First-principles data

PbZrO3 (space group P4mm) by r2SCAN meta-GGA -> highest zone-center phonon frequency of the computed cell 806.5 1/cm
trigonal GeSi<sub>3</sub>C<sub>3</sub>Sn (space group P3m1, No. 156), antimony atom occupying a germanium lattice site, substitution level 1/4 by SCAN -> N(E) within ~0.4 eV of E<sub>F</sub> 0.167 states/eV per atom
trigonal ordered Mg<sub>0.5</sub>Zn<sub>0.5</sub>Se (space group P3m1, No. 156) by HSE06@PBE -> computed widest DOS gap near the Fermi level E<sub>F</sub> 2.564 eV, computed electronic gap between occupied and empty levels 2.564 eV
tetragonal HfSnO<sub>4</sub> (space group I4<sub>1</sub>/amd, No. 141) by DFT (PBE) -> computed minimum direct energy gap 2.510 eV
SnC (space group P63mc), B substituting for C (site 2 of 3), 1 in 24 by DFT (PBE) -> computed electronic gap between occupied and empty levels 0.000 eV
trigonal Sr<sub>2</sub>SbCl (space group P3m1, No. 156), neutral antimony vacancy, cell size N<sub>atoms</sub> = 36 by HSE06 hybrid DFT (remark: doubtful) -> computed widest DOS gap near the Fermi level E<sub>F</sub> 0.684 eV
cubic MoO<sub>2</sub>(001) surface (space group Fd-3m, No. 227), d<sub>slab</sub> = 4.1 Å by DFT (PBEsol) -> N(E) within ~0.2 eV of E<sub>F</sub> 0.319 states/eV per atom
In2GaAlAs4 (space group Pmm2) by DFT (PBE) -> Debye characteristic temperature from elastic data 277.8 K
In4GaAs2Sb3 (space group Cm) by r2SCAN meta-GGA -> length of lattice vector a 14.71 Å, unit-cell parameter b 4.451 Å, c 10.92 Å, calculated density 5.575 g/cc, average nearest-neighbor distance 2.661 Å, lattice angle β of the conventional cell 119.5 degrees
monoclinic ordered MgCd<sub>0.5</sub>Zn<sub>0.5</sub>TeO (space group Pm, No. 6) by DFT (PBEsol) -> arithmetic mean of the Voigt and Reuss shear moduli 21.94 GPa, Hill Young's modulus E<sub>H</sub> 58.73 GPa, highest zone-center phonon frequency of the computed cell 562.1 1/cm, ν (Hill average) 0.339, aggregate compressional wave velocity V<sub>P</sub> 4.069 km s⁻¹, polycrystalline shear wave velocity 2.011 km s⁻¹
triclinic ordered ZnSi<sub>0.25</sub>Ge<sub>0.75</sub>N<sub>2</sub> (space group P1, No. 1) by DFT (PBEsol) -> computed E<sub>gap</sub> 2.25 eV
rhombohedral Li<sub>2</sub>TaPO<sub>6</sub> (space group R3, No. 146), neutral phosphorus vacancy, cell size N<sub>atoms</sub> = 40 by DFT (PBEsol) -> average outward displacement of the defect's nearest neighbors 0.133 Å, maximum change in position of a host atom 1.188 Å